First-principles data

Formula & Case & Functional & Remark & top zone-centre optical mode [cm⁻¹] \\
\hline
cubic Na$_{3}$Sb & [001] axis strained uniaxially by +1% & GGA-PBEsol & without LO-TO splitting & 168 \\